## low-density amorphous InGaZnO4 (5.53 g/cm³), O atom (bonded to 3 In and 1 Zn; 2.76 Å from the defect) at an O vacancy (charge 0; the missing O was bonded to 3 In; nearest metals In at 1.8 Å, In at 2.3 Å, In at 2.3 Å, Ga at 3.6 Å and Zn at 3.6 Å)
HSE06 on r2SCAN geometries results
remark: such values missed their lab check; a learned potential made the glass
¹⁷O quadrupole coupling C_Q (eQV_zz/h): 3.36 MHz